{"compound": "Ga₂S₂Te", "space_group": "#109", "system": "iodine on the tellurium site (ITe), site fraction 1/6", "method": "r2SCAN", "unit-cell edge length c [Å]": 10.12, "average distance from the dopant site to its 2 nearest neighbors [Å]": 2.667, "ΔV/V (per-atom volumes) [%]": 1.767}
{"compound": "MnNiF₆", "space_group": "#148", "method": "r2SCAN", "maximum local spin moment [Bohr magnetons]": 2.651}
{"compound": "cotunnite hafnium(IV) oxide", "system": "gadolinium on the hafnium site (GdHf), dopant: Gd, 25%", "method": "PBEsol", "calculated max. energy gap near E_F [eV]": 2.869, "calculated E_gap (HOMO-LUMO) [eV]": 0.000, "measured": "undoped HfO2 (phase not stated): band gap = 6.07 eV"}
{"compound": "Zr₃TaSe₈", "space_group": "#166", "method": "rVV10", "DOS within ~0.4 eV of E_F [states/eV per atom]": 0.334}
{"compound": "Cd₄Al₁₅GeAs₁₆S₄", "space_group": "#160", "method": "HSE06", "calculated E_gap (HOMO-LUMO) [eV]": 0.000}
{"compound": "Co₂Pt₃", "space_group": "#139", "system": "(110) surface plane, t_film = 7.6 Å", "method": "mBEEF", "work function [eV]": 5.29}
{"compound": "Ca₃LaAl₈", "space_group": "#160", "system": "neutral calcium vacancy (VCa) (next to 12 Al, 1 Ca and 3 La), 48-atom host supercell", "method": "HSE06", "DOS within ~0.4 eV of E_F [states/eV per atom]": 0.435}
{"compound": "Au₆Ag₅Sn", "space_group": "#12", "method": "HSE06", "calculated VBM–CBM gap [eV]": 0.00}
{"compound": "Ag5Al", "space_group": "Pmmn", "method": "r2SCAN", "remark": "doubtful", "DOS within ~0.4 eV of E_F [states/eV per atom]": 0.294}
{"compound": "SnGe₅", "space_group": "#1", "system": "bismuth on the tin site (BiSn) (site 2 of 2), site fraction 1/6", "method": "LDA", "remark": "doubtful: it includes the strain energy of another functional's geometry", "substitution energy E_sub [eV]": 0.97}
{"compound": "Y2Co2Ga", "space_group": "P4/mbm", "method": "PBEsol", "D_calc [g/cc]": 6.844, "avg. NN distance r_NN [Å]": 2.519, "lattice parameter a [Å]": 6.697, "unit-cell edge length c [Å]": 3.954, "average distance d_avg from Ga to the 4 nearest atoms [Å]": 2.681}
{"compound": "Au₃Sn₂Sb", "space_group": "#15", "system": "(110) surface plane, t_film = 13.1 Å", "method": "r2SCAN+D3(BJ)-ATM", "work function [eV]": 4.45}
{"compound": "CuGa₂AsSe₂", "space_group": "#36", "system": "(010) surface plane, t_film = 6.8 Å", "method": "vdW-DF", "calculated VBM–CBM gap [eV]": 1.14}
{"compound": "HfCu₂", "space_group": "#191", "method": "MACE-MPA-0 (machine-learned potential)", "mean atomic volume [Å³ per atom]": 15.3}
{"compound": "Zr₃Zn₄In₂", "space_group": "#12", "system": "(001) surface plane, t_film = 14.7 Å", "method": "r2SCAN+D3(BJ)-ATM", "surface energy γ [J/m^2]": 1.55}
{"compound": "ordered AlTe₀.₅Se₀.₅", "space_group": "#156", "system": "germanium on the aluminum site (GeAl) (site 2 of 4), site fraction 1/16", "method": "HSE06+D3(BJ)", "calculated E_gap (HOMO-LUMO) [eV]": 0.000}